SnIr2Ti (space group I4/mmm, tetragonal) | hybrid DFT (HSE06) | theoretical band-gap energy: 0.0 eV
Mg2PtSn (space group P4/mmm) | DFT-PBEsol | theoretical band-gap energy: 0.0 eV
Li2Zn3Al (space group R-3m) | r2SCAN+D3(BJ) | theoretical band-gap energy: 0.0 eV
AgPdSc (space group I4mm, tetragonal) | DFT (r2SCAN) | V/N: 18 Å³/atom
ordered MoS0.25Se1.25Te0.5 (space group Pm, monoclinic) | MS-B86bl (remark: doubtful: it includes the strain energy of another functional's geometry) | ΔEf: -0.5 eV/atom
IrNb (space group P4/mmm, tetragonal), ε_biax = -0.8% in the (110) plane | DFT-PBEsol (remark: without LO-TO splitting) | highest Γ-point phonon frequency: 211 cm^-1
ordered Mo0.25W0.75 (space group Immm, orthorhombic), ε_biax = +2% in the (010) plane | DFT (r2SCAN) | density of states within about 0.2 eV of the Fermi energy: 0.440 states/eV per atom | average electron speed at the Fermi level: 7.470 10⁵ m/s | energy difference ΔE with respect to the unstrained lattice: 20.32 meV per atom | mean in-plane stress (negative in compression): 9.842 GPa
Sb6S3Se2Te4 (space group Cm, monoclinic) | PET-OMat-S+D3(BJ) (machine-learned potential) | bulk modulus K: 34 GPa
MnP-type platinum monogermanide, ε_biax = +0.75% in the (100) plane | DFT (r2SCAN) | d_max from Ge to its first coordination shell: 2.687 Å | out-of-plane strain ε⊥ for the (100) orientation: -0.805 %
ordered Mg0.5Zn0.5PbAs2 (space group I-4, tetragonal), +2.4% uniaxial strain parallel to [100] | PET-OMat-S (machine-learned potential) | energy difference ΔE with respect to the unstrained lattice: 1.690 meV per atom | uniaxial stress σ (positive in tension): 0.782 GPa
AlB2-type hafnium diboride | BEEF-vdW | ΔEf: -1.0 eV/atom [experiment: formation enthalpy -80 kcal/mol (298 K)]
SnPt4 (space group I4/m, tetragonal) | PET-MAD-S 1.6 (machine-learned potential) | ΔEf: -0.3 eV/atom
Ga4InRhY (space group P4/mmm, tetragonal) | DFT (r2SCAN) | ΔEf: -0.6 eV/atom
ordered ZnS0.4Te0.6 (space group Imm2, orthorhombic) | hybrid DFT (HSE06) | ΔEf: -0.7 eV/atom
InSc2N3 (space group P-3m1, trigonal), +1% uniaxial strain parallel to [0001] | DFT-PBEsol | energy difference ΔE with respect to the unstrained lattice: 1.174 meV per atom | uniaxial stress σ (positive in tension): 3.442 GPa
CuPd2Sn (space group P4/mmm) | PET-OMAD-S (machine-learned potential) | Voigt–Reuss–Hill shear modulus: 47.50 GPa | isotropic Young's modulus in the Voigt–Reuss–Hill (VRH) scheme: 129.2 GPa | highest zone-center phonon frequency of the computed cell: 221.5 cm^-1 | isotropic Poisson ratio (VRH): 0.360 | longitudinal acoustic velocity (polycrystalline average): 4.461 km/s | polycrystalline transverse sound velocity: 2.088 km/s